DFT results

Within r2SCAN, Ge (space group Fd-3m) (in shear on (111) along [-1-12], other stresses relaxed) is found to have a relative volume change at 21% shear strain of 0.6 %. An ordered substitutional alloy with B occupying 1/2 of the Al sites in aluminum nitride (space group P6_3mc, No. 186) (wurtzite structure, neutral AlBN2 cell of symmetry P3m1, B fills whole (0001) planes, in tension along [0001], other stresses relaxed) was studied in r2SCAN, where its relative change in volume ΔV/V0 under 15% tensile strain equals 11.7 %, its relative change in volume ΔV/V0 under 16.2% tensile strain equals 12.8 % and its relative change in volume ΔV/V0 under 17.5% tensile strain equals 14.0 %. carbon (space group Fd-3m, No. 227) (in tension along [221], other stresses relaxed) was studied in r2SCAN, where its relative change in volume ΔV/V0 under 13.8% tensile strain equals 12.4 %, its relative change in volume ΔV/V0 under 14.4% tensile strain equals 12.9 % and its relative change in volume ΔV/V0 under 15% tensile strain equals 13.4 %. indium phosphide (space group F-43m, No. 216) (under a constant hydrostatic tension of 2 GPa, in tension along [100], other stresses relaxed, stress and strain counted from the hydrostatic state) was studied in r2SCAN, where its relative change in volume ΔV/V0 under 30% tensile strain equals 16.5 %, its relative change in volume ΔV/V0 under 32.5% tensile strain equals 17.9 %, its relative change in volume ΔV/V0 under 35% tensile strain equals 19.1 %, its relative change in volume ΔV/V0 under 37.5% tensile strain equals 20.2 % and its relative change in volume ΔV/V0 under 40% tensile strain equals 20.5 %.